Simulation summary

We ran DFT (LDA) on rhombohedral Zr₂Ti₂CN₃ (R-3m) and found that its N(E) within ~0.2 eV of EF is 0.341 states/eV per atom. We ran MACE-MPA-0 (machine-learned potential) on monoclinic IrNi₃Ge₂Si₂ (Pm) and found that its compression modulus is 161 GPa.